Relaxed structures from a DFT study of Ca on Zr's site next to Ti on Zr's site in ZrO2 (P21/c)

They can include metastable forms and reference structures, such as a clean host or a free molecule. Learned potentials proposed many of the starting structures, and made any amorphous part.

A periodic cell (CaO96TiZr46, charge -2), relaxed in HSE06:
144
Lattice="-4.2653 -10.3944 -5.2491 4.2653 -10.3944 5.2491 -11.1837 5.1972 5.2491" pbc="T T T"
Zr -3.399 -10.219 -3.699
O -4.928 -9.044 -2.741
O -4.47 -6.516 -2.49
O -4.282 -11.586 -2.332
O -2.633 -14.675 -1.85
O -2.552 -9.443 -1.85
O -2.613 -4.313 -1.849
O -7.672 -9.488 -1.743
Zr -6.016 -10.633 -1.502
Zr -6.053 -5.428 -1.527
Zr -3.807 -13.169 -1.12
Zr -8.934 -8.071 -1.128
Zr -3.798 -8.017 -1.103
O -2.083 -17.264 -0.84
O -7.263 -12.104 -0.781
O -2.059 -12.091 -0.782
O -12.415 -6.895 -0.784
O -7.245 -6.89 -0.785
O -2.102 -6.886 -0.779
O -0.222 -19.555 -0.121
O -5.377 -14.315 -0.146
O -0.234 -14.322 -0.119
O -10.525 -9.142 -0.09
O -5.345 -9.136 -0.103
O -0.215 -9.124 -0.131
O -5.362 -3.975 -0.117
O -0.23 -3.961 -0.146
O -10.534 -3.94 -0.13
O -10.072 -6.463 0.112
O -4.911 -6.482 0.131
O -4.944 -11.664 0.169
O -3.051 -13.862 0.788
O -8.208 -8.677 0.819
O -3.026 -8.7 0.789
O -13.356 -3.505 0.783
O -8.2 -3.509 0.781
O -2.997 -3.509 0.765
Ti -1.461 -2.42 1.004
Zr -1.361 -17.975 1.078
Zr -6.506 -12.774 1.103
Zr -1.338 -12.761 1.093
Zr -11.633 -7.57 1.09
Zr -6.494 -7.581 1.098
Zr -1.328 -7.57 1.102
Zr -11.66 -2.395 1.094
Zr -6.5 -2.372 1.092
Zr -4.243 -15.36 1.512
Zr 0.891 -15.38 1.525
Zr -9.407 -10.171 1.53
Zr -4.248 -10.166 1.539
Zr 0.907 -10.172 1.525
Zr -9.399 -4.985 1.515
Zr -4.25 -4.988 1.521
Zr 0.861 -4.932 1.516
Ca -4.206 0.125 1.511
O -2.518 -16.443 1.818
O -7.701 -11.289 1.84
O -2.543 -11.286 1.842
O -12.82 -6.081 1.828
O -7.691 -6.098 1.838
O -2.547 -6.096 1.837
O -7.718 -0.893 1.828
O -2.287 -1.119 1.854
O -0.695 -3.727 2.425
O -5.821 -14.26 2.491
O -0.676 -14.243 2.503
O -5.831 -9.061 2.508
O -0.648 -9.051 2.479
O -10.971 -9.045 2.512
O -10.952 -3.863 2.492
O -5.83 -3.909 2.484
O -5.913 1.38 2.587
O -5.326 -16.916 2.735
O -10.521 -11.724 2.745
O -0.199 -11.719 2.716
O -10.498 -6.528 2.74
O -5.358 -6.538 2.748
O -0.225 -6.487 2.744
O -10.526 -1.338 2.748
O -5.381 -11.728 2.758
O -5.459 -1.429 2.779
O -8.631 -14.7 3.413
O -3.486 -14.681 3.41
O -8.65 -9.505 3.428
O -3.501 -9.487 3.412
O 1.658 -9.525 3.425
O -8.638 -4.304 3.414
O -3.5 -4.293 3.396
O -8.679 0.877 3.428
Zr -6.922 -15.837 3.711
Zr -12.093 -10.598 3.707
Zr -6.938 -10.615 3.731
Zr -1.776 -10.61 3.738
Zr -12.072 -5.403 3.713
Zr -6.93 -5.413 3.721
Zr -1.795 -5.404 3.725
Zr -12.09 -0.219 3.72
Zr -6.921 -0.203 3.707
Zr -4.702 -13.212 4.148
Zr 0.423 -13.211 4.136
Zr -9.831 -2.807 4.15
Zr -4.71 -2.821 4.145
Zr -9.849 -13.224 4.156
Zr -9.845 -8.011 4.153
Zr -4.682 -8.009 4.163
Zr 0.462 -8.016 4.175
Zr -9.865 2.371 4.171
O -8.14 -12.108 4.448
O -3.059 -12.055 4.468
O 2.161 -12.143 4.481
O -8.133 -6.902 4.46
O -3.002 -6.863 4.467
O -8.137 -1.705 4.463
O -1.184 -9.07 5.044
O -6.267 -9.128 5.127
O -6.268 -3.934 5.127
O -0.729 -11.773 5.259
O -10.944 -11.657 5.358
O -5.829 -11.659 5.378
O -10.929 -6.454 5.364
O -5.813 -6.46 5.384
O -0.653 -6.441 5.366
O -10.949 -1.27 5.375
O -5.804 -1.263 5.384
O -11.03 3.865 5.433
O -9.087 -8.691 6.038
O -3.942 -8.685 6.044
O 1.255 -8.584 5.981
O -9.075 -3.493 6.046
O -3.937 -3.51 6.044
O -9.078 1.711 6.038
Zr -7.381 -7.577 6.353
Zr -2.182 -7.619 6.359
Zr -7.382 -2.36 6.353
Zr -5.141 -10.172 6.778
Zr -5.126 -4.984 6.789
O -8.583 -11.294 7.07
O -8.575 -6.106 7.102
O -3.423 -6.113 7.093
O -8.581 -0.863 7.061
O -6.721 -9.054 7.742
O -6.704 -3.863 7.76
O -6.253 -6.529 8.026
Zr -7.828 -5.439 9.007

A periodic cell (CaO96TiZr46, charge -3, net moment 1 μB), relaxed in HSE06:
144
Lattice="-4.2653 -10.3944 -5.2491 4.2653 -10.3944 5.2491 -11.1837 5.1972 5.2491" pbc="T T T"
Zr -3.373 -10.175 -3.733
O -4.949 -9.072 -2.713
O -4.492 -11.724 -2.478
O -4.48 -6.547 -2.51
O -2.605 -14.672 -1.848
O -7.772 -9.505 -1.828
O -2.6 -9.495 -1.839
O -2.634 -4.355 -1.819
Zr -6.055 -10.613 -1.528
Zr -6.042 -5.413 -1.533
Zr -3.821 -13.214 -1.107
Zr -8.959 -8.017 -1.101
Zr -3.814 -8.025 -1.099
O -2.103 -17.244 -0.759
O -7.253 -12.106 -0.8
O -2.126 -12.079 -0.787
O -12.386 -6.907 -0.802
O -7.248 -6.907 -0.796
O -2.102 -6.92 -0.795
O -5.384 -14.322 -0.132
O -0.244 -14.314 -0.125
O -10.525 -9.133 -0.125
O -5.406 -9.133 -0.116
O -0.21 -9.122 -0.147
O -0.231 -3.96 -0.115
O -10.502 -3.933 -0.13
O -5.398 -3.938 -0.112
O -0.146 -19.416 -0.009
O -4.937 -11.657 0.13
O -10.066 -6.463 0.121
O -4.923 -6.466 0.112
O -3.053 -13.894 0.781
O -8.206 -8.68 0.798
O -3.091 -8.692 0.784
O -13.267 -3.535 0.782
O -8.199 -3.474 0.805
O -3.073 -3.524 0.838
Zr -1.332 -17.975 1.08
Zr -6.5 -12.783 1.095
Zr -1.346 -12.765 1.102
Zr -11.657 -7.58 1.091
Zr -6.491 -7.58 1.093
Zr -1.337 -7.599 1.117
Zr -11.626 -2.38 1.096
Zr -6.482 -2.366 1.091
Zr -1.348 -2.374 1.073
Zr -4.246 -15.375 1.518
Zr 0.9 -15.367 1.523
Zr -9.41 -10.173 1.535
Zr -4.256 -10.182 1.534
Zr -9.397 -4.976 1.519
Zr -4.252 -4.99 1.537
Zr 0.89 -4.996 1.528
Zr -4.244 0.247 1.495
Zr 0.897 -10.136 1.558
O -2.541 -16.469 1.848
O -7.692 -11.281 1.827
O -2.589 -11.325 1.842
O -12.827 -6.096 1.843
O -7.681 -6.076 1.809
O -2.559 -6.122 1.843
O -7.692 -0.877 1.824
O -2.542 -0.878 1.827
O -0.866 -9.136 2.391
O -5.808 -14.253 2.497
O -0.681 -14.273 2.491
O -5.838 -9.061 2.505
O -10.962 -9.033 2.501
O -10.953 -3.86 2.497
O -5.821 -3.867 2.503
O -0.674 -3.874 2.502
O -5.823 1.339 2.504
O -0.236 -11.751 2.738
O -10.497 -6.517 2.745
O -5.37 -6.547 2.735
O -0.206 -6.546 2.724
O -10.504 -1.333 2.744
O -5.37 -1.339 2.742
O -5.344 -16.931 2.751
O -10.502 -11.679 2.762
O -5.378 -11.731 2.752
O -8.614 -14.7 3.424
O -3.49 -14.694 3.429
O -8.645 -9.504 3.418
O -3.528 -9.521 3.43
O 1.421 -9.408 3.371
O -8.636 -4.31 3.411
O -3.494 -4.331 3.433
O -8.65 0.907 3.411
Zr -6.926 -15.814 3.714
Zr -12.097 -10.618 3.738
Zr -6.933 -10.607 3.728
Zr -1.747 -10.563 3.71
Zr -1.744 -5.463 3.714
Zr -12.078 -5.421 3.726
Zr -6.93 -5.421 3.718
Zr -12.086 -0.231 3.727
Zr -6.939 -0.211 3.712
Zr -9.831 -2.817 4.15
Zr -4.686 -2.838 4.145
Zr -9.882 2.42 4.145
Zr -9.836 -13.214 4.159
Zr -4.671 -13.197 4.151
Zr 0.475 -13.209 4.168
Zr -9.847 -8.007 4.155
Zr -4.7 -8.017 4.157
Ti 0.513 -7.999 4.228
O -8.115 -6.932 4.411
O -8.122 -1.696 4.439
O 2.141 -12.232 4.501
O -8.12 -12.093 4.458
O -2.975 -12.09 4.461
O -2.989 -6.913 4.452
O -6.262 -9.134 5.132
O -1.132 -9.116 5.138
O -6.262 -3.935 5.112
O -5.807 -6.448 5.334
O -5.793 -11.651 5.372
O -10.927 -11.622 5.369
O -0.648 -11.649 5.369
O -10.987 -6.468 5.351
O -0.658 -6.435 5.383
O -10.947 -1.277 5.358
O -5.797 -1.26 5.372
O -10.879 3.872 5.457
O -9.087 -8.706 6.033
O -3.942 -8.673 6.047
O -9.06 -3.474 6.02
O -3.932 -3.488 6.037
O -9.066 1.682 6.031
O 1.214 -8.665 6.061
Zr -2.198 -7.579 6.323
Zr -7.39 -7.529 6.369
Zr -7.358 -2.369 6.353
Zr -5.144 -10.15 6.785
Zr -5.145 -4.995 6.792
O -8.634 -6.113 6.962
O -8.572 -11.303 7.08
O -3.385 -6.065 7.064
O -8.563 -0.887 7.082
O -6.602 -3.764 7.717
O -6.741 -9.073 7.763
O -6.14 -6.584 7.908
Ca -7.86 -5.327 8.982

A periodic cell (CaO96TiZr46, charge -2), relaxed in DD-r2SCAN (20.6% exact exchange):
144
Lattice="-4.2734 -10.3983 -5.2344 4.2734 -10.3983 5.2344 -11.1317 5.1992 5.2344" pbc="T T T"
Zr -3.404 -10.228 -3.691
O -4.934 -9.051 -2.727
O -4.462 -6.525 -2.49
O -4.282 -11.61 -2.346
O -2.654 -14.71 -1.82
O -2.572 -9.475 -1.823
O -2.632 -4.341 -1.822
O -7.68 -9.519 -1.715
Zr -6.009 -10.636 -1.502
Zr -6.04 -5.424 -1.522
Zr -3.804 -13.172 -1.115
Zr -8.917 -8.069 -1.124
Zr -3.796 -8.017 -1.099
O -2.057 -17.307 -0.861
O -7.231 -12.133 -0.794
O -2.043 -12.122 -0.801
O -12.367 -6.923 -0.799
O -7.21 -6.918 -0.805
O -2.082 -6.914 -0.796
O -0.231 -19.565 -0.112
O -5.371 -14.322 -0.135
O -0.242 -14.331 -0.112
O -10.503 -9.148 -0.084
O -5.34 -9.142 -0.097
O -0.224 -9.131 -0.123
O -5.353 -3.975 -0.109
O -0.242 -3.961 -0.133
O -10.514 -3.945 -0.121
O -10.035 -6.465 0.105
O -4.89 -6.48 0.125
O -4.922 -11.667 0.159
O -3.058 -13.844 0.81
O -8.2 -8.656 0.838
O -3.034 -8.68 0.808
O -13.333 -3.481 0.803
O -8.192 -3.487 0.801
O -2.996 -3.489 0.785
Ti -1.447 -2.423 1.01
Zr -1.352 -17.989 1.079
Zr -6.482 -12.786 1.101
Zr -1.33 -12.773 1.092
Zr -11.594 -7.58 1.088
Zr -6.47 -7.59 1.095
Zr -1.32 -7.58 1.1
Zr -11.621 -2.401 1.093
Zr -6.474 -2.378 1.091
Zr -4.227 -15.373 1.509
Zr 0.892 -15.391 1.521
Zr -9.375 -10.181 1.526
Zr -4.233 -10.177 1.535
Zr 0.907 -10.183 1.523
Zr -9.368 -4.993 1.511
Zr -4.232 -4.994 1.517
Zr 0.863 -4.942 1.513
Ca -4.192 0.125 1.507
O -2.484 -16.422 1.791
O -7.656 -11.27 1.816
O -2.512 -11.267 1.816
O -12.76 -6.06 1.803
O -7.645 -6.077 1.813
O -2.515 -6.076 1.812
O -2.267 -1.096 1.828
O -7.673 -0.872 1.804
O -0.698 -3.734 2.429
O -5.804 -14.265 2.493
O -0.671 -14.248 2.504
O -5.813 -9.063 2.508
O -0.646 -9.055 2.48
O -10.938 -9.048 2.511
O -10.92 -3.863 2.493
O -5.811 -3.909 2.484
O -5.893 1.382 2.583
O -5.295 -16.925 2.722
O -10.475 -11.731 2.732
O -5.348 -11.735 2.744
O -0.181 -11.729 2.704
O -10.452 -6.535 2.727
O -5.326 -6.543 2.734
O -0.207 -6.497 2.732
O -10.479 -1.341 2.735
O -5.427 -1.431 2.767
O -8.613 -14.731 3.427
O -3.481 -14.713 3.423
O 1.646 -9.557 3.442
O -8.63 -9.534 3.441
O -3.495 -9.515 3.423
O -8.619 -4.332 3.427
O -3.493 -4.318 3.408
O -8.657 0.854 3.44
Zr -6.888 -15.838 3.702
Zr -12.045 -10.6 3.699
Zr -6.903 -10.615 3.722
Zr -1.755 -10.61 3.729
Zr -12.024 -5.403 3.704
Zr -6.895 -5.412 3.711
Zr -1.772 -5.4 3.713
Zr -12.041 -0.214 3.713
Zr -6.886 -0.201 3.697
Zr -9.808 -13.224 4.145
Zr -4.676 -13.214 4.138
Zr 0.442 -13.211 4.128
Zr -9.803 -8.011 4.142
Zr -9.79 -2.805 4.139
Zr -4.683 -2.818 4.135
Zr -4.654 -8.008 4.151
Zr 0.474 -8.016 4.164
Zr -9.824 2.376 4.163
O -8.082 -12.138 4.416
O -3.015 -12.087 4.435
O -8.077 -6.93 4.428
O -2.962 -6.886 4.434
O -8.081 -1.731 4.432
O 2.194 -12.174 4.452
O -1.168 -9.078 5.039
O -6.238 -9.134 5.121
O -6.24 -3.938 5.121
O -0.699 -11.774 5.244
O -10.886 -11.659 5.339
O -10.873 -6.455 5.344
O -0.625 -6.44 5.344
O -5.785 -11.662 5.358
O -5.77 -6.461 5.363
O -10.892 -1.268 5.354
O -5.761 -1.263 5.365
O -10.968 3.868 5.41
O -9.056 -8.671 6.044
O -3.925 -8.666 6.047
O 1.249 -8.557 5.994
O -9.046 1.733 6.044
O -9.046 -3.471 6.053
O -3.922 -3.488 6.05
Zr -7.335 -7.586 6.336
Zr -2.153 -7.626 6.341
Zr -7.337 -2.367 6.337
Zr -5.102 -10.182 6.761
Zr -5.089 -4.992 6.772
O -8.514 -11.274 7.03
O -8.514 -0.841 7.022
O -8.508 -6.085 7.064
O -3.372 -6.093 7.055
O -6.68 -9.056 7.731
O -6.666 -3.864 7.746
O -6.198 -6.535 7.997
Zr -7.77 -5.437 8.983

A periodic cell (CaO96TiZr46, charge -3, net moment 1 μB), relaxed in DD-r2SCAN (20.6% exact exchange):
144
Lattice="-4.2734 -10.3983 -5.2344 4.2734 -10.3983 5.2344 -11.1317 5.1992 5.2344" pbc="T T T"
Zr -3.379 -10.183 -3.721
O -4.952 -9.072 -2.699
O -4.48 -11.729 -2.476
O -4.47 -6.552 -2.508
O -2.622 -14.701 -1.82
O -7.774 -9.535 -1.8
O -2.618 -9.524 -1.81
O -2.655 -4.387 -1.788
Zr -6.041 -10.612 -1.523
Zr -6.029 -5.41 -1.527
Zr -3.815 -13.213 -1.102
Zr -8.938 -8.015 -1.097
Zr -3.808 -8.022 -1.094
O -2.09 -17.275 -0.781
O -7.216 -12.136 -0.818
O -2.104 -12.108 -0.804
O -12.336 -6.933 -0.817
O -7.212 -6.935 -0.814
O -2.08 -6.948 -0.814
O -5.376 -14.33 -0.123
O -0.25 -14.323 -0.116
O -10.501 -9.139 -0.116
O -5.396 -9.139 -0.107
O -0.218 -9.128 -0.136
O -0.235 -3.966 -0.105
O -10.48 -3.937 -0.121
O -5.39 -3.942 -0.104
O -0.153 -19.428 -0.005
O -4.914 -11.659 0.125
O -10.028 -6.462 0.116
O -4.901 -6.466 0.108
O -3.059 -13.875 0.802
O -8.196 -8.658 0.819
O -3.094 -8.668 0.806
O -13.245 -3.51 0.804
O -8.19 -3.451 0.826
O -3.085 -3.49 0.862
Zr -1.328 -17.988 1.077
Zr -6.475 -12.792 1.094
Zr -1.335 -12.775 1.1
Zr -11.618 -7.587 1.091
Zr -6.466 -7.587 1.093
Zr -1.326 -7.604 1.115
Zr -11.586 -2.385 1.095
Zr -6.457 -2.372 1.09
Zr -1.338 -2.38 1.072
Zr -4.229 -15.387 1.514
Zr 0.901 -15.38 1.521
Zr -9.377 -10.182 1.532
Zr -4.238 -10.189 1.531
Zr -9.365 -4.983 1.517
Zr -4.235 -4.995 1.533
Zr 0.893 -5.003 1.526
Zr -4.226 0.242 1.491
Zr 0.902 -10.145 1.561
O -2.508 -16.449 1.822
O -7.645 -11.26 1.802
O -2.556 -11.303 1.816
O -12.766 -6.074 1.819
O -7.634 -6.053 1.785
O -2.525 -6.094 1.814
O -7.645 -0.853 1.8
O -2.508 -0.854 1.799
O -0.853 -9.124 2.4
O -5.789 -14.256 2.498
O -0.675 -14.276 2.493
O -5.818 -9.061 2.506
O -10.928 -9.035 2.503
O -10.919 -3.859 2.499
O -5.803 -3.865 2.505
O -0.669 -3.87 2.503
O -5.803 1.342 2.504
O -5.311 -16.94 2.737
O -0.22 -11.758 2.725
O -10.454 -11.687 2.749
O -5.345 -11.738 2.74
O -10.449 -6.523 2.734
O -5.336 -6.55 2.723
O -0.188 -6.546 2.714
O -10.455 -1.336 2.732
O -5.334 -1.341 2.728
O -8.593 -14.729 3.436
O -3.486 -14.726 3.443
O -8.624 -9.532 3.432
O -3.52 -9.549 3.443
O 1.401 -9.463 3.405
O -3.488 -4.356 3.445
O -8.616 -4.337 3.427
O -8.627 0.884 3.423
Zr -6.891 -15.815 3.705
Zr -12.047 -10.618 3.728
Zr -6.898 -10.606 3.72
Zr -1.727 -10.564 3.703
Zr -1.724 -5.458 3.706
Zr -12.026 -5.416 3.718
Zr -6.895 -5.418 3.712
Zr -12.036 -0.225 3.718
Zr -6.902 -0.206 3.703
Zr -9.795 -13.215 4.149
Zr -4.644 -13.198 4.141
Zr -9.804 -8.005 4.147
Zr -4.671 -8.015 4.147
Zr -9.788 -2.813 4.142
Zr -4.658 -2.833 4.134
Zr -9.837 2.425 4.136
Zr 0.489 -13.208 4.155
Ti 0.522 -8.002 4.21
O -8.061 -12.122 4.426
O -2.931 -12.119 4.43
O -8.055 -6.962 4.379
O -2.948 -6.938 4.42
O -8.063 -1.723 4.407
O 2.18 -12.272 4.459
O -6.232 -9.138 5.127
O -1.116 -9.122 5.129
O -6.232 -3.938 5.107
O -0.618 -11.651 5.348
O -10.871 -11.627 5.348
O -10.925 -6.467 5.335
O -5.762 -6.449 5.316
O -10.888 -1.275 5.338
O -5.747 -11.652 5.352
O -0.627 -6.438 5.361
O -5.751 -1.258 5.351
O -10.821 3.877 5.436
O -9.056 -8.682 6.042
O -3.914 -3.465 6.042
O -9.032 -3.447 6.032
O -9.032 1.705 6.037
O -3.923 -8.653 6.051
O 1.216 -8.645 6.069
Zr -2.166 -7.586 6.306
Zr -7.31 -2.376 6.338
Zr -7.341 -7.538 6.354
Zr -5.103 -10.16 6.767
Zr -5.107 -5.001 6.776
O -8.557 -6.083 6.919
O -8.502 -11.281 7.04
O -3.333 -6.045 7.026
O -8.493 -0.862 7.042
O -6.697 -9.074 7.75
O -6.561 -3.765 7.704
O -6.086 -6.589 7.886
Ca -7.8 -5.331 8.962

A periodic cell (CaO96TiZr46, charge -2), relaxed in r2SCAN:
144
Lattice="-4.2817 -10.4501 -5.2588 4.2817 -10.4501 5.2588 -11.1779 5.2251 5.2588" pbc="T T T"
Zr -3.413 -10.274 -3.712
O -4.952 -9.098 -2.741
O -4.471 -6.56 -2.501
O -4.307 -11.687 -2.379
O -2.66 -14.788 -1.823
O -2.586 -9.534 -1.823
O -2.638 -4.367 -1.823
O -7.709 -9.568 -1.719
Zr -6.03 -10.691 -1.508
Zr -6.056 -5.454 -1.527
Zr -3.819 -13.246 -1.124
Zr -8.951 -8.111 -1.129
Zr -3.81 -8.061 -1.106
O -2.063 -17.398 -0.87
O -7.254 -12.196 -0.804
O -2.052 -12.187 -0.812
O -12.409 -6.961 -0.808
O -7.234 -6.955 -0.813
O -2.087 -6.956 -0.807
O -0.235 -19.662 -0.114
O -5.393 -14.395 -0.137
O -0.247 -14.403 -0.113
O -10.544 -9.193 -0.085
O -5.364 -9.187 -0.1
O -0.229 -9.179 -0.124
O -10.555 -3.965 -0.123
O -5.373 -3.994 -0.11
O -0.241 -3.984 -0.134
O -10.067 -6.496 0.108
O -4.903 -6.51 0.126
O -4.933 -11.722 0.154
O -3.071 -13.91 0.818
O -8.23 -8.695 0.847
O -3.048 -8.719 0.818
O -13.382 -3.495 0.813
O -8.223 -3.501 0.809
O -3.005 -3.499 0.798
Ti -1.443 -2.419 1.033
Zr -1.357 -18.075 1.085
Zr -6.503 -12.844 1.107
Zr -1.335 -12.833 1.099
Zr -11.636 -7.613 1.096
Zr -6.492 -7.622 1.102
Zr -1.324 -7.615 1.107
Zr -11.662 -2.407 1.1
Zr -6.496 -2.386 1.098
Zr 0.891 -15.463 1.527
Zr -4.245 -15.445 1.514
Zr -9.412 -10.227 1.531
Zr -4.251 -10.223 1.539
Zr 0.906 -10.23 1.528
Zr -9.406 -5.012 1.517
Zr -4.247 -5.011 1.522
Zr 0.863 -4.964 1.517
Ca -4.219 0.135 1.516
O -2.494 -16.5 1.795
O -7.684 -11.322 1.818
O -2.522 -11.319 1.819
O -12.809 -6.087 1.806
O -7.675 -6.103 1.816
O -2.525 -6.103 1.815
O -2.294 -1.083 1.833
O -7.701 -0.872 1.806
O -0.707 -3.761 2.442
O -5.831 -14.335 2.503
O -0.679 -14.318 2.515
O -10.984 -9.093 2.523
O -5.84 -9.107 2.518
O -0.655 -9.101 2.491
O -10.967 -3.882 2.504
O -5.837 -3.926 2.495
O -5.922 1.391 2.594
O -5.314 -17.01 2.736
O -10.511 -11.79 2.746
O -0.181 -11.788 2.72
O -10.49 -6.568 2.741
O -5.345 -6.576 2.747
O -0.207 -6.534 2.746
O -10.516 -1.349 2.749
O -5.366 -11.794 2.755
O -5.445 -1.436 2.781
O -8.649 -14.808 3.448
O -3.497 -14.79 3.444
O -3.513 -9.567 3.444
O -8.654 -4.356 3.448
O -3.509 -4.343 3.429
O -8.665 -9.585 3.462
O 1.647 -9.607 3.462
O -8.692 0.855 3.46
Zr -6.916 -15.921 3.722
Zr -12.09 -10.658 3.719
Zr -6.93 -10.672 3.74
Zr -1.764 -10.668 3.748
Zr -12.07 -5.436 3.724
Zr -6.922 -5.443 3.73
Zr -1.78 -5.433 3.732
Zr -12.086 -0.219 3.733
Zr -6.914 -0.206 3.718
Zr 0.441 -13.279 4.149
Zr -9.85 -13.294 4.163
Zr -4.699 -13.284 4.155
Zr -9.845 -8.055 4.159
Zr -4.678 -8.053 4.167
Zr 0.469 -8.061 4.182
Zr -9.833 -2.824 4.156
Zr -4.707 -2.837 4.152
Zr -9.867 2.383 4.179
O -8.116 -12.202 4.431
O -3.03 -12.151 4.45
O -8.111 -6.967 4.443
O -2.978 -6.926 4.449
O -8.116 -1.742 4.448
O 2.199 -12.235 4.471
O -6.27 -9.181 5.143
O -1.183 -9.125 5.064
O -6.271 -3.958 5.143
O -0.704 -11.83 5.272
O -10.928 -11.716 5.365
O -5.808 -11.72 5.383
O -10.917 -6.487 5.37
O -5.794 -6.492 5.388
O -0.631 -6.472 5.37
O -10.934 -1.276 5.381
O -5.786 -1.268 5.39
O -11.008 3.891 5.433
O 1.243 -8.597 6.028
O -9.097 -8.711 6.077
O -3.948 -8.705 6.08
O -9.086 -3.486 6.085
O -3.943 -3.5 6.084
O -9.086 1.744 6.078
Zr -2.167 -7.659 6.373
Zr -7.366 -7.619 6.368
Zr -7.369 -2.375 6.369
Zr -5.13 -10.228 6.789
Zr -5.118 -5.012 6.801
O -8.552 -11.326 7.058
O -8.547 -6.113 7.092
O -3.392 -6.12 7.082
O -8.552 -0.843 7.051
O -6.717 -9.101 7.765
O -6.702 -3.882 7.78
O -6.226 -6.569 8.034
Zr -7.807 -5.47 9.026

A periodic cell (CaO96TiZr46, charge -3, net moment 1 μB), relaxed in r2SCAN:
144
Lattice="-4.2817 -10.4501 -5.2588 4.2817 -10.4501 5.2588 -11.1779 5.2251 5.2588" pbc="T T T"
Zr -3.389 -10.23 -3.741
O -4.972 -9.116 -2.716
O -4.489 -11.788 -2.487
O -4.481 -6.586 -2.519
O -2.629 -14.776 -1.824
O -7.797 -9.582 -1.808
O -2.626 -9.574 -1.814
O -2.663 -4.411 -1.793
Zr -6.058 -10.669 -1.528
Zr -6.046 -5.441 -1.531
Zr -3.829 -13.283 -1.109
Zr -8.971 -8.059 -1.104
Zr -3.822 -8.066 -1.102
O -2.109 -17.368 -0.794
O -7.241 -12.198 -0.827
O -2.109 -12.172 -0.813
O -12.379 -6.971 -0.825
O -7.236 -6.971 -0.822
O -2.086 -6.986 -0.821
O -5.397 -14.403 -0.124
O -0.255 -14.396 -0.118
O -10.541 -9.185 -0.117
O -5.417 -9.185 -0.11
O -0.223 -9.175 -0.134
O -10.521 -3.957 -0.122
O -5.411 -3.963 -0.106
O -0.24 -3.986 -0.107
O -0.16 -19.526 -0.01
O -4.927 -11.716 0.126
O -10.06 -6.494 0.119
O -4.914 -6.497 0.11
O -3.071 -13.938 0.811
O -8.225 -8.7 0.826
O -3.104 -8.709 0.814
O -13.295 -3.523 0.813
O -8.22 -3.466 0.835
O -3.096 -3.504 0.87
Zr -1.336 -18.075 1.081
Zr -6.497 -12.851 1.101
Zr -1.339 -12.835 1.107
Zr -11.658 -7.62 1.099
Zr -6.488 -7.62 1.099
Zr -1.328 -7.637 1.122
Zr -11.628 -2.392 1.102
Zr -6.479 -2.38 1.097
Zr -1.342 -2.386 1.079
Zr -4.248 -15.459 1.519
Zr 0.899 -15.452 1.526
Zr -9.414 -10.228 1.537
Zr -4.256 -10.235 1.536
Zr -9.403 -5.004 1.523
Zr -4.252 -5.016 1.54
Zr 0.892 -5.023 1.531
Zr -4.246 0.248 1.496
Zr 0.901 -10.192 1.564
O -2.519 -16.527 1.824
O -2.563 -11.352 1.819
O -7.674 -11.315 1.807
O -12.813 -6.1 1.823
O -7.664 -6.082 1.79
O -2.532 -6.124 1.821
O -7.674 -0.856 1.804
O -2.517 -0.852 1.801
O -0.854 -9.16 2.423
O -5.817 -14.326 2.509
O -0.684 -14.345 2.504
O -10.973 -9.08 2.514
O -5.844 -9.106 2.516
O -10.965 -3.877 2.511
O -5.83 -3.885 2.515
O -0.679 -3.888 2.513
O -5.832 1.349 2.515
O -0.219 -11.814 2.74
O -10.487 -6.557 2.749
O -5.355 -6.584 2.737
O -0.177 -6.579 2.729
O -10.493 -1.344 2.746
O -5.352 -1.35 2.742
O -5.331 -17.024 2.753
O -5.363 -11.797 2.753
O -10.491 -11.748 2.762
O 1.406 -9.509 3.429
O -8.651 -4.361 3.447
O -8.662 0.885 3.444
O -8.63 -14.806 3.457
O -3.502 -14.803 3.464
O -8.658 -9.581 3.452
O -3.536 -9.599 3.463
O -3.503 -4.382 3.465
Zr -6.919 -15.899 3.725
Zr -12.096 -10.679 3.747
Zr -6.925 -10.664 3.74
Zr -1.736 -10.62 3.724
Zr -1.728 -5.495 3.727
Zr -12.073 -5.448 3.738
Zr -6.923 -5.45 3.731
Zr -12.083 -0.23 3.738
Zr -6.928 -0.213 3.722
Zr -9.838 -13.285 4.166
Zr -4.668 -13.268 4.158
Zr 0.484 -13.278 4.173
Zr -9.847 -8.051 4.164
Zr -4.694 -8.06 4.165
Ti 0.511 -8.053 4.221
Zr -4.679 -2.854 4.151
Zr -9.83 -2.832 4.159
Zr -9.879 2.432 4.153
O -8.097 -12.185 4.443
O -2.947 -12.183 4.445
O -8.092 -6.997 4.398
O -2.965 -6.975 4.439
O -8.098 -1.735 4.423
O 2.182 -12.333 4.476
O -6.265 -9.184 5.15
O -1.125 -9.163 5.15
O -6.262 -3.96 5.13
O -5.787 -6.481 5.343
O -10.92 -11.685 5.373
O -5.771 -11.71 5.379
O -0.626 -11.707 5.374
O -10.967 -6.498 5.363
O -0.632 -6.471 5.389
O -10.93 -1.281 5.365
O -5.775 -1.264 5.377
O -10.864 3.899 5.459
O -9.097 -8.723 6.075
O -3.943 -8.696 6.083
O 1.204 -8.68 6.092
O -9.07 -3.463 6.064
O -3.935 -3.48 6.074
O -9.072 1.718 6.07
Zr -2.179 -7.618 6.339
Zr -7.374 -7.572 6.385
Zr -7.342 -2.382 6.369
Zr -5.131 -10.206 6.797
Zr -5.135 -5.022 6.804
O -8.597 -6.109 6.952
O -8.543 -11.334 7.068
O -3.355 -6.073 7.057
O -8.531 -0.863 7.07
O -6.601 -3.787 7.739
O -6.735 -9.118 7.785
O -6.116 -6.621 7.925
Ca -7.834 -5.364 9.003
